1. Ti-Ni-Al compound TiNiAl₂ (space group Cmcm, No. 63): r2SCAN+rVV10 mean atomic volume 14.2 Å3/atom
2. Sc6Ru5Ge (space group Immm): optPBE-vdW DOS within ~0.4 eV of E_F 0.453 states/eV per atom
3. Y6AuAg5 (space group P2/m), Zn substituting for Au, 1 in 4: hybrid DFT (HSE06) DOS within ~0.4 eV of E_F 0.542 states/eV per atom
4. titanium vanadium nitride (Ti₃V₂N₄) (space group C2/m, No. 12), (001) face, 6.2-Å-thick slab: r2SCAN+D3(BJ)-ATM work function φ 3.81 eV
5. HfPd2Ag (space group P4/mmm), Zr substituting for Hf, 1 in 8: PET-OMAD-S (machine-learned potential) energy of substitution 0.15 eV
6. BaRuRhP2 (space group I-4m2), (100) surface, 4.0 Å film: DFT (PBEsol) work function φ 4.37 eV
7. ordered Sn₀.₂Ge₀.₆Si₀.₂ (space group Cm, No. 8), gallium-on-germanium substitution (Ga_Ge) (site 4 of 6), on 1 of 18 sublattice sites: DFT-LDA (remark: doubtful) energy of substitution 0.05 eV
8. Cu₄FeS₂Se₂ (space group Fmm2, No. 42): hybrid DFT (HSE06) maximum atom-resolved spin moment 3.549 μB
9. NiPS (space group Pca21), neutral Ni vacancy, 24-atom cell, from the pure elements: rMS-RPBEl (remark: doubtful: it includes the strain energy of another functional's geometry) defect formation energy 2.05 eV
10. Ti-Mo-Al compound Ti₃MoAl₂ (space group P3̄m1, No. 164), neutral titanium-on-molybdenum antisite (Ti_Mo), 54-atom simulation cell: HISS DOS within ~0.4 eV of E_F 0.366 states/eV per atom
11. gadolinium palladium antimonide (GdPdSb) (space group P6₃mc, No. 186), (101̄0) face, 11.8-Å-thick slab: hybrid DFT (HSE06) net spin moment 2.34 μ_B/atom
12. Y3Rh2In (space group P4/mmm), (110) surface, 4.8 Å film: DFT (r2SCAN) average distance from each atom to its closest neighbor 2.826 Å, slab thickness d between the centres of the outermost atoms 2.573 Å, shortest interatomic distance d_min 2.734 Å
13. tantalum aluminum carbide (Ta₂AlC) (space group R3m, No. 160), neutral tantalum self-interstitial (Taᵢ), vs. pure elements, 28 atoms/cell: DFT (r2SCAN) (remark: doubtful: the cell, or its vacuum, may be too small for this result) defect formation energy 2.98 eV
14. orthorhombic BeN₂Si, sodium-on-silicon substitution (Na_Si), on 1 of 8 sublattice sites: hybrid DFT (HSE06) a-axis length 5.041 Å, b-axis length 5.776 Å, lattice parameter c 4.710 Å, ⟨d_NN⟩ (dopant site, 4-fold coordination) 2.111 Å, relative change in mean atomic volume 3.492 %
15. InGa7P8 (space group Amm2), neutral Ga vacancy (site 3 of 4), 32-atom cell, from the pure elements: DFT-LDA (remark: doubtful: it includes the strain energy of another functional's geometry) defect formation energy 4.34 eV
16. IrSn4 (space group Ccce), (010) surface, 17.2 Å film: DFT (PBEsol) surface energy σ 0.70 J m⁻²
17. Ga6Al2AsSb7 (space group P3m1), neutral As-on-Al antisite (site 1 of 2), 48-atom cell: r2SCAN+D3(BJ)-ATM (remark: doubtful) total magnetic moment per cell 0.214 μB, maximum atom-resolved spin moment 0.029 μB
18. hafnium platinum oxide (HfPt₂O₆) (space group P3̄1m, No. 162), (101̄1) face, 12.5-Å-thick slab: hybrid DFT (HSE06) calculated min. direct gap 1.738 eV
19. titanium tungsten oxide (TiWO₃) (space group C2/m, No. 12): hybrid DFT (HSE06) (remark: doubtful: it includes the strain energy of another functional's geometry) formation enthalpy -2.14 eV/atom
20. Fe-Co-Ni compound Fe₅Co₄Ni (space group P4/m, No. 83): hybrid DFT (HSE06) calculated E_g 0.00 eV
21. GeTe, neutral germanium-site vacancy (V_Ge) in a sheet, 32-atom simulation cell: hybrid DFT (HSE06) (remark: doubtful) work function φ 5.38 eV
22. Rh-Co-Ni-Ag compound RhCoNi₂Ag₂ (space group P1, No. 1): DFT (PBEsol) mean atomic volume 13.1 Å3/atom
23. Hf-Mo-Cr compound Hf₂Mo₃Cr (space group R3̄m, No. 166), neutral molybdenum-site vacancy (V_Mo), 24-atom simulation cell: DFT (r2SCAN) average displacement of first-nearest-neighbor atoms away from the defect site -0.089 Å, largest displacement magnitude among host-lattice atoms 0.134 Å
24. ordered Hf₀.₅ZrTi₀.₅S₃O (space group C2, No. 5): hybrid DFT (HSE06) formation enthalpy -1.81 eV/atom